{"formula": "AlH(CH3)2 adsorbed on Al/Sc-terminated Al3Sc(111) precovered with 2.5 Me-amd per nm²", "case": "2.03 nm² cell, Me-amd: N,N'-dimethylacetamidinate", "xc": "r²SCAN+rVV10//rev-vdW-DF2", "remark": "the same calculation in rev-vdW-DF2 missed its lab check on clean surfaces", "adsorption energy (negative if bound) [eV]": -1.90}
{"formula": "MoO2I2 adsorbed on Mo(110) precovered with 14.3 Al per nm²", "case": "1.12 nm² cell", "xc": "rev-vdW-DF2", "remark": "this method missed its lab check on clean surfaces; it may split as it lands", "adsorption energy (negative if bound) [eV]": -4.14, "change in adsorption energy from the clean surface (positive if weaker) [eV]": 2.13}
{"formula": "HCOOH adsorbed on Ru(10-15) precovered with 1.8 (EtCp) per nm²", "case": "1.69 nm² cell", "xc": "optB88-vdW//rev-vdW-DF2", "remark": "the same calculation in rev-vdW-DF2 missed its lab check on clean surfaces; an adsorbed state may be short-lived", "adsorption energy (negative if bound) [eV]": -1.33}
{"formula": "AlI3 on Al/Rh-terminated RhAl(110) with 5.9 preadsorbed Cl atoms/nm²", "case": "1.01 nm² surface supercell", "xc": "rev-vdW-DF2", "remark": "this method missed its lab check on clean surfaces; an adsorbate has partly split; a ligand has nearly left the adsorbed molecule", "adsorption energy (negative if bound) [eV]": -2.01}
{"formula": "IrF6* on CH3-precovered Ir(211), 6.4 CH3 nm⁻²", "case": "1.09 nm² surface supercell", "xc": "rev-vdW-DF2", "remark": "this method missed its lab check on clean surfaces", "adsorption energy (negative if bound) [eV]": -2.43}
{"formula": "CF2 adsorbed on GaAs(100)-(2×2), ending in As dimers with one H each", "case": "coverage 0.78 per nm², intact", "xc": "RPBE-D3//r²SCAN+rVV10", "remark": "not checked against measurements; at best metastable, as a reacted form is lower in r2SCAN+rVV10; a bond of the surface opens", "adsorption energy (negative if bound) [eV]": -1.00}
{"formula": "ZnEt2 adsorbed on fluorinated wurtzite ZnO(0001), with 5.6 bridging F per nm²", "case": "adsorbed without dissociation, 0.92/nm²", "xc": "rev-vdW-DF2//r²SCAN+rVV10", "remark": "not checked against measurements; the slab has an unscreened polarization field; a bond of the surface opens", "adsorption energy (negative if bound) [eV]": -1.18}
{"formula": "AlI3 adsorbed on Al-terminated Al3Ti(110) precovered with 3.6 N(CH3)2 per nm²", "case": "1.4 nm² cell", "xc": "optB88-vdW//rev-vdW-DF2", "remark": "the same calculation in rev-vdW-DF2 missed its lab check on clean surfaces; the layer rearranges into a higher form than its reference, and a lower one may exist", "adsorption energy (negative if bound) [eV]": -1.54}
{"formula": "SiMe3(NMe2) adsorbed on Ge(111), with one Cl on each top Ge atom", "case": "adsorbed without dissociation, 0.80/nm²", "xc": "RPBE-D3//r²SCAN+rVV10", "remark": "not checked against measurements", "adsorption energy (negative if bound) [eV]": -0.49}
{"formula": "O2 adsorbed on the clean m-WO3(001) surface", "case": "adsorbed without dissociation, 0.92/nm²", "xc": "RPBE-D3//r²SCAN+rVV10", "remark": "not checked against measurements", "adsorption energy (negative if bound) [eV]": -0.12}
{"formula": "RuCl4* on Al/Ru-terminated RuAl(110)", "xc": "r²SCAN+rVV10//rev-vdW-DF2", "remark": "the same calculation in rev-vdW-DF2 missed its lab check; may be bound too weakly, as this method favours another spin; the slab's lower magnetic state isn't used", "adsorption energy (negative if bound) [eV]": -6.32, "formation energy (against Ru(s), HCl(g) and H2(g)) [eV]": -4.46}
{"formula": "SiH2I2 adsorbed on a silicon-terminated NbSi2(10-12) slab precovered with 6.5 bromine atoms per nm²", "case": "1.53 nm² surface supercell", "xc": "optB88-vdW//rev-vdW-DF2", "remark": "the same calculation in rev-vdW-DF2 missed its lab check on clean surfaces; the surface itself rearranges", "adsorption energy (negative if bound) [eV]": -0.60}
{"formula": "HCOOH adsorbate on Rh(100)", "xc": "r²SCAN+rVV10//rev-vdW-DF2", "remark": "the same calculation in rev-vdW-DF2 missed its lab check", "adsorption energy (negative if bound) [eV]": -0.98, "formation energy (against H2O(g), CH4(g) and H2(g)) [eV]": 1.28}
{"formula": "NF3 adsorbed on bare rutile SnO2(110)", "case": "coverage 0.78 per nm², intact", "xc": "HSE06-D3//r²SCAN+rVV10", "remark": "not checked against measurements; depends on the slab's thickness; at best metastable, as a reacted form is lower in r2SCAN+rVV10", "adsorption energy (negative if bound) [eV]": -0.45}
{"formula": "HN(CH3)2 adsorbed on Al/Cu-terminated θ-CuAl2(101)", "xc": "r²SCAN+rVV10//rev-vdW-DF2", "remark": "the same calculation in rev-vdW-DF2 missed its lab check", "adsorption energy (negative if bound) [eV]": -1.36, "formation energy (against CH4(g), NH3(g) and H2(g)) [eV]": 0.75}
{"formula": "CH3NCH2* on Co/Si-terminated CoSi2(110)", "xc": "RPBE//rev-vdW-DF2", "remark": "the same calculation in rev-vdW-DF2 missed its lab check", "adsorption energy (negative if bound) [eV]": -1.13, "formation energy (against CH4(g), NH3(g) and H2(g)) [eV]": 2.19}